We ran r2SCAN meta-GGA on UBiTe (P4/nmm) (+1% biaxial strain in the (001) plane) and found that its density of electronic states g(E) within roughly 0.2 eV on either side of the Fermi level is 0.806 states/eV per atom, its near-E_F spin polarization is 78.65 %, its largest local magnetic moment (spin contribution) is 2.722 Bohr magnetons, its ΔE vs. the undeformed cell is 2.821 meV per atom and its average in-plane normal stress (+ tensile, − compressive) is 1.377 GPa.